{"compound": "SrNiF6", "space_group": "R-3m", "system": "at 16 GPa", "method": "HSE06 hybrid DFT", "volume strain ε_V [%]": -15.57}